formula & symmetry & method & ΔE$_{f}$ [eV per atom] \\
\hline
AuCs$_{2}$In$_{3}$Te$_{6}$ & C2/c & r2SCAN+rVV10 & -0.69 \\
SrIn2P2 & P63/mmc & r2SCAN+rVV10 & -0.78 \\